{"compound": "cubic boron monoarsenide (110) surface", "space_group": "F-43m", "system": "11.8 Å film", "method": "DFT (r2SCAN)", "average nearest-neighbor distance ⟨d_NN⟩ [angstrom]": 2.045, "separation of the film's two opposite outermost atomic planes [angstrom]": 10.50, "minimum interatomic distance [angstrom]": 2.001}
{"compound": "Hf10Ga6N (10-11) surface", "space_group": "P-31m", "system": "8.7 Å film", "method": "DFT (r2SCAN)", "average nearest-neighbor distance ⟨d_NN⟩ [angstrom]": 2.527, "separation of the film's two opposite outermost atomic planes [angstrom]": 7.847, "minimum interatomic distance [angstrom]": 2.116}
{"compound": "LaSnSe (100) surface", "space_group": "P4/nmm", "system": "4.2 Å film", "method": "DFT (r2SCAN)", "average nearest-neighbor distance ⟨d_NN⟩ [angstrom]": 2.848, "separation of the film's two opposite outermost atomic planes [angstrom]": 3.380, "minimum interatomic distance [angstrom]": 2.765}
{"compound": "VSe5", "space_group": "Cmcm", "system": "two-dimensional structure, 2 layers", "method": "r2SCAN+D3(BJ)", "average nearest-neighbor distance ⟨d_NN⟩ [angstrom]": 2.472, "thickness d from the bottommost to the topmost atom [angstrom]": 11.51, "mean interlayer d-spacing [angstrom]": 6.696}
{"compound": "MgNi2Ga (110) surface", "space_group": "P4/mmm", "system": "6.2 Å film", "method": "DFT (r2SCAN)", "average nearest-neighbor distance ⟨d_NN⟩ [angstrom]": 2.454, "separation of the film's two opposite outermost atomic planes [angstrom]": 4.546, "minimum interatomic distance [angstrom]": 2.319}
{"compound": "NiSe2 (nickel diselenide)", "space_group": "P-3m1", "system": "two-dimensional structure, 3 layers", "method": "r2SCAN+D3(BJ)", "average nearest-neighbor distance ⟨d_NN⟩ [angstrom]": 2.375, "thickness d from the bottommost to the topmost atom [angstrom]": 12.45, "mean interlayer d-spacing [angstrom]": 4.985}
{"compound": "B3PAsSb (010) surface", "space_group": "Cm", "system": "3.4 Å film", "method": "DFT (r2SCAN)", "average nearest-neighbor distance ⟨d_NN⟩ [angstrom]": 1.938, "separation of the film's two opposite outermost atomic planes [angstrom]": 2.553, "minimum interatomic distance [angstrom]": 1.846}
{"compound": "MgScZnIn (110) surface", "space_group": "F-43m", "system": "7.2 Å film", "method": "DFT (r2SCAN)", "average nearest-neighbor distance ⟨d_NN⟩ [angstrom]": 2.916, "separation of the film's two opposite outermost atomic planes [angstrom]": 5.413, "minimum interatomic distance [angstrom]": 2.857}
{"compound": "TaMn2B4 (010) surface", "space_group": "Immm", "system": "6.2 Å film", "method": "DFT (PBEsol)", "average nearest-neighbor distance ⟨d_NN⟩ [angstrom]": 1.943, "separation of the film's two opposite outermost atomic planes [angstrom]": 4.647, "minimum interatomic distance [angstrom]": 1.751}
{"compound": "Ta (elemental tantalum)", "space_group": "Im-3m", "system": "(001)-oriented surface, 14.8 Å film", "method": "DFT (r2SCAN)", "average nearest-neighbor distance ⟨d_NN⟩ [angstrom]": 2.806, "separation of the film's two opposite outermost atomic planes [angstrom]": 12.84, "minimum interatomic distance [angstrom]": 2.744}
{"compound": "2H-BaNiO3", "space_group": "P63/mmc", "system": "(11-20) surface, 8.4 Å film", "method": "hybrid DFT (HSE06)", "average nearest-neighbor distance ⟨d_NN⟩ [angstrom]": 1.997, "separation of the film's two opposite outermost atomic planes [angstrom]": 7.914, "minimum interatomic distance [angstrom]": 1.808}
{"compound": "Hf2Co3Ge", "system": "thin film exposing the (10-10) face, about 9 Å thick (on the ordered crystal's own axes), with Mn for the outermost Co", "method": "DFT (PBEsol)", "average nearest-neighbor distance ⟨d_NN⟩ [angstrom]": 2.480, "thickness d from the bottommost to the topmost atom [angstrom]": 7.508, "distance from a substituted site to the nearest host atom in the film [angstrom]": 2.513}